Sc_{Zn} in zinc-blende ZnS [F-43m, #216] (lowest-energy configuration for each charge state) was studied in DD-r²SCAN (remark: not checked against measurements), where its one third of the trace of the isotropic elastic dipole tensor, Tr(P)/3, in the +1 charge state with the Fermi energy at the valence-band edge (positive if the defect expands the lattice) equals 6.6 eV.